wolframite-type MoNiO4, neutral missing O atom (VO), site 4g at 0.28 0.39 0.43, O-rich by r²SCAN+U -> ΔE_f 4.00 eV
2H-GaCuO2 (space group P6_3/mmc), neutral missing Cu atom (VCu), Cu-rich by r²SCAN -> ΔE_f 1.02 eV
Hg2MgSe2S (space group Cmc2_1), neutral missing Mg atom (VMg), Mg-rich by r²SCAN+rVV10 -> ΔE_f 4.53 eV
orthorhombic Ca2Ge, neutral missing Ge atom (VGe), Ge-rich by r²SCAN -> ΔE_f 3.20 eV
NiMg6O8 (space group Fm-3m), neutral missing O atom (VO), site 24e at 0.23 0 0, O-rich by r²SCAN+U (remark: may be in an excited spin state) -> ΔE_f 3.66 eV
Pb3SnTe4 (space group P4/mmm), neutral Sn vacancy, Sn-rich by r²SCAN+rVV10 -> ΔE_f 0.62 eV
GeAsSe (space group Pnna), neutral missing Ge atom (VGe), site 4c at 0.25 0 0.23, Ge-rich by r²SCAN+rVV10 -> ΔE_f 1.57 eV
Ba2Ni7F18 (space group P-1), neutral F vacancy, site 2i at 0.32 0.51 0.47, F-rich by r²SCAN+U -> ΔE_f 5.27 eV
GaAlO3 (space group R32), neutral O vacancy, site 9e at 0.71 0 0.5, O-rich by r²SCAN -> ΔE_f 5.47 eV
Ti4Ag2O9 (space group C2/m), neutral missing Ag atom (VAg), site 4i at 0.02 0 0.38, Ag-rich by r²SCAN -> ΔE_f 0.76 eV
Al7Cu2Ca3 (space group R-3m), neutral missing Al atom (VAl), site 18h at 0.16 0.84 0.26, Al-rich by r²SCAN (remark: ends as Cu on Al's site beside a vacancy of Cu) -> ΔE_f 1.37 eV
Co3Ru (space group P-6m2), neutral Ru vacancy, Ru-rich by r²SCAN -> ΔE_f 1.15 eV
ordered Hf0.125Ti0.875N (space group Fm-3m), neutral missing Ti atom (VTi), site 24d at 0 0.25 0.25, Ti-rich by r²SCAN -> ΔE_f 2.74 eV
rock-salt PbSe, neutral missing Se atom (VSe), Se-rich by r²SCAN+rVV10 -> ΔE_f 2.62 eV
ScSr2F7 (space group P2_1/c), neutral missing Sc atom (VSc), Sc-rich by r²SCAN -> ΔE_f 19.12 eV
Pt2Ni2La3Ge4 (space group Immm), neutral missing Ge atom (VGe), site 4i at 0 0 0.45, Ge-rich by r²SCAN -> ΔE_f 2.03 eV
ordered Mg0.875Cd0.0625Zn0.0625O (space group P4/mmm), neutral missing Mg atom (VMg), site 4l at 0.26 0 0, Mg-rich by r²SCAN -> ΔE_f 6.65 eV
Rh8ScY3 (space group R3m), neutral missing Sc atom (VSc), Sc-rich by r²SCAN -> ΔE_f 2.62 eV
Ti3Se4 (space group C2/m), neutral missing Se atom (VSe), site 4i at 0.37 0 0.03, Se-rich by r²SCAN -> ΔE_f 3.78 eV
α-B2O3 (space group P3121), neutral O vacancy, site 3a at 0.84 0 1/3, O-rich by r²SCAN -> ΔE_f 5.91 eV
Al6Sr13Si8O (space group C2/m), neutral missing Sr atom (VSr), site 2a at 0 0 0, Sr-rich by r²SCAN -> ΔE_f 2.59 eV
Cu8Si (space group I4/mmm), neutral missing Cu atom (VCu), site 8h at 0.34 0.34 0, Cu-rich by r²SCAN -> ΔE_f 0.82 eV
Rb2Cu(H2P2O7)2·2H2O (space group P-1), neutral missing H atom (VH), site 2i at 0.25 0.46 0.03, H-rich by r²SCAN -> ΔE_f 2.19 eV
Ga2SrS4 (space group Cccm), neutral missing Sr atom (VSr), Sr-rich by r²SCAN -> ΔE_f 8.18 eV
CrUB4 (space group Pbam), neutral missing B atom (VB), site 4h at 0.11 0.55 0.5, B-rich by r²SCAN -> ΔE_f 2.65 eV
Al4Bi2O9 (space group Pbam), neutral missing Al atom (VAl), site 4e at 0 0 0.26, Al-rich by r²SCAN -> ΔE_f 12.76 eV
beta-TaON, neutral missing Ta atom (VTa), Ta-rich by r²SCAN -> ΔE_f 11.15 eV
Cu3SbSe4 (space group I-42m), neutral Se vacancy, Se-rich by r²SCAN -> ΔE_f 1.05 eV
C9H17NO6 (space group P21), neutral N vacancy, N-rich by r²SCAN+rVV10 -> ΔE_f 2.93 eV
RhBiSe (space group P2_13), neutral missing Se atom (VSe), Se-rich by r²SCAN -> ΔE_f 3.06 eV
TiY4Si2O9F6 (space group Cmcm), neutral missing Si atom (VSi), Si-rich by r²SCAN -> ΔE_f 13.00 eV
ordered Mg0.25Cd0.75Te (space group I-42m), neutral missing Mg atom (VMg), Mg-rich by r²SCAN+rVV10 -> ΔE_f 3.99 eV